First-principles data

When monoclinic Cu3Au4Al2 (space group #12) is calculated with DFT-r2SCAN, the average interband ε₂ between 800 and 2500 nm is 15.

When rhombohedral V4Mo (space group #166) is calculated with DFT-r2SCAN, the average interband ε₂ between 800 and 2500 nm is 43.

When tetragonal SrIrIn6 (space group #123) is calculated with DFT-r2SCAN, the average interband ε₂ between 800 and 2500 nm is 33.

When orthorhombic ordered BaGa2.5Al1.5 (space group #72) is calculated with DFT-r2SCAN, the average interband ε₂ between 800 and 2500 nm is 29.

When Laves phase KBi2 is calculated with r2SCAN+rVV10, the average interband ε₂ between 800 and 2500 nm is 38.

We ran r2SCAN+rVV10 on hexagonal ordered SrAuSb0.5As0.5 (space group #187) and found that its average interband ε₂ between 800 and 2500 nm is 7.1.

We ran DFT-r2SCAN on tetragonal Au5InSb (space group #123) and found that its average interband ε₂ between 800 and 2500 nm is 62.

We ran DFT-r2SCAN on hexagonal Sc10RuAl3 (space group #194) and found that its average interband ε₂ between 800 and 2500 nm is 39.

We ran DFT-r2SCAN on orthorhombic La5Pd6 (space group #65) and found that its average interband ε₂ between 800 and 2500 nm is 25.

When monoclinic Ni3IrSb8 (space group #10) is calculated with DFT-r2SCAN, the average interband ε₂ between 800 and 2500 nm is 27.

We ran DFT-r2SCAN on hexagonal NdNiIn (space group #189) and found that its average interband ε₂ between 800 and 2500 nm is 30.

When monoclinic W2As3 (space group #12) is calculated with DFT-r2SCAN, the average interband ε₂ between 800 and 2500 nm is 26.

We ran DFT-r2SCAN on tetragonal Au6ZnGe (space group #139) and found that its average interband ε₂ between 800 and 2500 nm is 54.

We ran DFT-r2SCAN on tetragonal Mg2ZrPt9 (space group #123) and found that its average interband ε₂ between 800 and 2500 nm is 31.

We ran DFT-r2SCAN on La2MgPd4As3 (space group P-4m2) and found that its average interband ε₂ between 800 and 2500 nm is 27.

We ran DFT-r2SCAN on LaTa2Ru2 (space group I4/mmm) and found that its average interband ε₂ between 800 and 2500 nm is 29.

When BaNiAl4 (space group Pmma) is calculated with DFT-r2SCAN, the average interband ε₂ between 800 and 2500 nm is 30.

When orthorhombic Ca4AlSi3 (space group #25) is calculated with DFT-r2SCAN, the average interband ε₂ between 800 and 2500 nm is 8.6.

When CrSi (space group P4/nmm) is calculated with DFT-r2SCAN, the average interband ε₂ between 800 and 2500 nm is 37.

When tetragonal ThRu2GeSi (space group #107) is calculated with DFT-r2SCAN, the average interband ε₂ between 800 and 2500 nm is 15.

We ran DFT-r2SCAN on Cu4Au4Ge (space group I4/mmm) and found that its average interband ε₂ between 800 and 2500 nm is 51.

When orthorhombic YRhH3 (space group #63) is calculated with DFT-r2SCAN, the average interband ε₂ between 800 and 2500 nm is 4.9.

When tetragonal Ca4PtBiO (space group #107) is calculated with r2SCAN+rVV10, the average interband ε₂ between 800 and 2500 nm is 4.6.

We ran DFT-r2SCAN on HfRhIrIn (space group I-4m2) and found that its average interband ε₂ between 800 and 2500 nm is 15.

We ran DFT-r2SCAN on rhombohedral Sc4CoCu2Al (space group #166) and found that its average interband ε₂ between 800 and 2500 nm is 30.

We ran DFT-r2SCAN on Y4CoB14 (space group P4/mnc) and found that its average interband ε₂ between 800 and 2500 nm is 29.

When tetragonal MgAu12In3 (space group #123) is calculated with DFT-r2SCAN, the average interband ε₂ between 800 and 2500 nm is 14.

We ran DFT-r2SCAN on hexagonal SrPt2P (space group #180) and found that its average interband ε₂ between 800 and 2500 nm is 22.

We ran DFT-r2SCAN on tetragonal La2Cu4AlSn3 (space group #115) and found that its average interband ε₂ between 800 and 2500 nm is 23.

We ran DFT-r2SCAN on orthorhombic Rh3Pt4 (space group #71) and found that its average interband ε₂ between 800 and 2500 nm is 61.

When trigonal Sr3Cu4As4 (space group #164) is calculated with DFT-r2SCAN, the average interband ε₂ between 800 and 2500 nm is 8.2.

When orthorhombic Ir4Au2B3 (space group #38) is calculated with DFT-r2SCAN, the average interband ε₂ between 800 and 2500 nm is 33.